[HSE06-D3//r2SCAN+rVV10] AlMe2Cl adsorbed on bare β-Si3N4(10-10), coverage 0.76 per nm², reacted: split into AlCH3 (on N), CH3 (on Si) and Cl (on Si), 1 Al-C and 1 Al-Cl bonds opened (remark: not checked against measurements): reactive adsorption energy (against half a free [AlMe2Cl]2 molecule) = -7.01 eV